HSE06 gives a Cr interstitial defect (Crᵢ) in zinc blende Si₀.₅Ge₀.₅ (F-43m) (ordered alloy, +1 charge state, S = 5/2, approximately Td symmetry) a net spin on all the Cr atoms of 4.10 electrons, a net spin on all the Ge atoms of 0.42 electrons and a net spin on all the Si atoms of 0.48 electrons.
HSE06 gives a Cr-for-Sn substitution (Cr_Sn) in cassiterite (SnO₂) (charge -1, spin 3/2, about D2h symmetry) a net spin on all the Cr atoms of 2.88 electrons, a net spin on all the O atoms of 0.10 electrons and a net spin on all the Sn atoms of 0.02 electrons.